First-principles data

Calculations on tetragonal K₃AuBr₂ (I4/mmm) with r²SCAN+rVV10 shifted to the HSE06 gap yield an ordinary refractive index at 589 nm of 1.92 and a refractive index n in the crystallographic c direction at λ = 589 nm of 1.87. With r²SCAN+rVV10 shifted to the HSE06 gap, we obtain for GaPSe4 (P-42c) an ordinary refractive index at 589 nm of 2.70 and a refractive index n in the crystallographic c direction at λ = 589 nm of 2.62. With r²SCAN+rVV10 shifted to the HSE06 gap, we obtain for monoclinic Ba₂PaP₃ (C2/m) a refractive index at 589 nm for light polarized along b of 3.62, a RI at 589 nm (close to the ab-plane normal) of 3.59 and a real part of the refractive index at 589 nm with the electric field 7° off the a axis of 3.99. With r²SCAN shifted to the HSE06 gap, we obtain for tetragonal Na₃AuO₂ (P4₂/mnm) an ordinary refractive index at 589 nm of 1.93 and a refractive index n in the crystallographic c direction at λ = 589 nm of 1.82. With r²SCAN+rVV10 shifted to the HSE06 gap, we obtain for Na2NpO2Br4 (C2/m) a n (λ = 589 nm, E at 30° to c) of 1.82, a real part of the refractive index at 589 nm with the electric field 32° off the a axis of 1.95 and a refractive index at 589 nm for light polarized along b of 2.02. Calculations on CuAsSe2 (Pnma) with r²SCAN+rVV10 shifted to the HSE06 gap yield a refractive index na at 589 nm of 4.23, a refractive index at 589 nm for light polarized along b of 4.08 and a refractive index n in the crystallographic c direction at λ = 589 nm of 4.79. Calculations on orthorhombic CsZnI₃ (Cmc2₁) with r²SCAN shifted to the HSE06 gap+SOC yield a refractive index na at 589 nm of 2.06, a refractive index at 589 nm for light polarized along b of 1.98 and a refractive index n in the crystallographic c direction at λ = 589 nm of 2.00. With r²SCAN shifted to the HSE06 gap, we obtain for triclinic Ba₃Bi₂O₆ (P1̄) a RI at 589 nm (close to the ab-plane normal) of 2.04, a real part of the refractive index at 589 nm with the electric field 47° off the a axis of 2.09 and a refractive index at 589 nm for light polarized at 28° to b of 2.11. With r²SCAN+U+rVV10 shifted to the HSE06 gap, we obtain for monoclinic CoCrCl₆ (C2) a refractive index along c* at a wavelength of 589 nm of 2.09, a refractive index at 589 nm for light polarized along b of 2.22 and a real part of the refractive index at 589 nm with the electric field 3° off the a axis of 2.22. With r²SCAN+U shifted to the HSE06 gap, we obtain for trigonal AgCoCrF₆ (P3̄1c) an ordinary refractive index at 589 nm of 1.59 and a refractive index n in the crystallographic c direction at λ = 589 nm of 1.57. With r²SCAN+rVV10 shifted to the HSE06 gap, we obtain for monoclinic C₄H₈CdO₆ (P2₁/c) a n (λ = 589 nm, E at 25° to c) of 1.50, a real part of the refractive index at 589 nm with the electric field 26° off the a axis of 1.61 and a refractive index at 589 nm for light polarized along b of 1.65. Calculations on rhombohedral Co₃B₇O₁₃Cl (R3c) with r²SCAN+U shifted to the HSE06 gap yield an ordinary refractive index at 589 nm of 1.76 and a refractive index n in the crystallographic c direction at λ = 589 nm of 1.74. Calculations on monoclinic SrTiV₂O₈ (C2/c) with r²SCAN shifted to the HSE06 gap yield a refractive index along c* at a wavelength of 589 nm of 2.12, a refractive index at 589 nm for light polarized along b of 2.14 and a refractive index na at 589 nm of 2.16. With r²SCAN shifted to the HSE06 gap, we obtain for rhombohedral SrCa₂PuO₆ (R3) an ordinary refractive index at 589 nm of 2.03 and a refractive index n in the crystallographic c direction at λ = 589 nm of 2.02. With r²SCAN shifted to the HSE06 gap, we obtain for rhombohedral BaZr₄(AsO₄)₆ (R3̄) an ordinary refractive index at 589 nm of 1.72 and a refractive index n in the crystallographic c direction at λ = 589 nm of 1.75. Calculations on C9H12N4S2 (Fdd2) with r²SCAN+rVV10 shifted to the HSE06 gap yield a refractive index na at 589 nm of 2.09, a refractive index at 589 nm for light polarized along b of 1.81 and a refractive index n in the crystallographic c direction at λ = 589 nm of 1.75.